DFT results

Fe3OF7 (P2/m) / r2SCAN+U / volumetric mass density 3.78 g/cm^3 / energy above the lowest-energy combination of other phases 29 meV per atom
Ba3O5Zr (No. 71) / r²SCAN / volumetric mass density 5.94 g/cm^3 / energy above the lowest-energy combination of other phases 59 meV per atom / atomisation energy per atom 6.07 eV per atom
B2Ca7 (No. 164) / r²SCAN / volumetric mass density 1.85 g/cm^3 / energy above the lowest-energy combination of other phases 220 meV per atom / atomisation energy per atom 2.91 eV per atom / total DOS at the Fermi energy 0.80 per eV per atom
HfMgPt2Sb2 (No. 122) / r2SCAN+rVV10 / volumetric mass density 11.02 g/cm^3 / energy above the lowest-energy combination of other phases -86 meV per atom / atomisation energy per atom 5.33 eV per atom
GeO6Y2Zn (No. 29) / r²SCAN / volumetric mass density 5.43 g/cm^3 / energy above the lowest-energy combination of other phases 28 meV per atom / atomisation energy per atom 5.90 eV per atom
GeTi7 (No. 40) / r²SCAN / volumetric mass density 5.00 g/cm^3 / energy above the lowest-energy combination of other phases 45 meV per atom / atomisation energy per atom 4.79 eV per atom / total DOS at the Fermi energy 0.78 per eV per atom
orthorhombic CaVO3 (Pnma) / r²SCAN / volumetric mass density 4.33 g/cm^3 / energy above the lowest-energy combination of other phases -15 meV per atom / atomisation energy per atom 6.08 eV per atom / total DOS at the Fermi energy 0.31 per eV per atom [observed: density 4.291 g/cm³ (perovskite type, X-ray cell volume)]
Bi4PoTe4Se (P2/m) / rev-vdW-DF2 / volumetric mass density 7.93 g/cm^3 / energy above the lowest-energy combination of other phases 20 meV per atom